Calculated properties

According to PW91, the (100) surface of TiVO4 (space group P-421m) (4.6 Å film) has a net spin moment of 0.17 μB/atom.
According to SCAN, NaLiSr6Ir2O12 (space group R32) has a net spin moment of 0.00 μB/atom.
According to vdW-DF-cx, an ultrathin sheet of CrSiTe3 (space group R-3) (1L) has a net spin moment of 0.60 μB/atom.
At the LDA (VWN) level, the (111) surface plane of L12 Pd3Fe (space group Pm-3m) (film thickness 6.7 Å) shows a net spin moment of 1.03 μB/atom.
According to GGA-PBE, Gd4Lu3ScO12 (space group P-1) has a net spin moment of 1.40 μB/atom.
According to HSE06, TaTi2NbO8 (space group Pmmm) has a net spin moment of 0.17 μB/atom.
According to GGA-PBEsol, FeRhSi (space group P-62m) has a net spin moment of 0.89 μB/atom.
At the GGA-PBE level, MnFe2Co (space group Imma) shows a net spin moment of 2.00 μB/atom.